DFT results

| Compound | Symmetry | Case | Method | Result |
|---|---|---|---|---|
| SrAgAl6 | P4/mmm, no. 123 | - | PET-OMat-S (machine-learned potential) | Voigt–Reuss–Hill shear modulus 25.43 GPa; Young's modulus (Voigt–Reuss–Hill average) 66.62 GPa; C11 90.84 GPa; C12 26.95 GPa; C13 49.17 GPa; C33 103.2 GPa |
| CsSnH | Ama2, no. 40 | - | GW (G0W0@r²SCAN) | calculated lowest direct bandgap 1.564 eV |
| NiCu2Pt | P4/mmm, no. 123 | - | r2SCAN | formation enthalpy -0.07 eV atom⁻¹ |
| HfTiCu | I4mm | +1.5% uniaxial strain along [100] | r2SCAN | softest optical mode frequency at q = 0 (negative if unstable) 137.7 cm-1 |